Within CCSD(T)//ωB97X-D3(BJ), the gas-phase dissociative ionization e⁻ + SbH(NEtMe)2 → Sb(NEtMe)2 + H⁺ + 2 e⁻ (remark: not checked against measurements) is found to have a thermochemical threshold energy at 0 K of 16.34 eV.
Within ωB97M-V//ωB97X-D3(BJ), the gas-phase dissociative ionization e⁻ + W(CO)5(PMe3) → W(CO)4(PMe3)⁺ + CO + 2 e⁻ (remark: not checked against measurements; far from the other functionals) is found to have a thermochemical threshold energy at 0 K of 8.90 eV.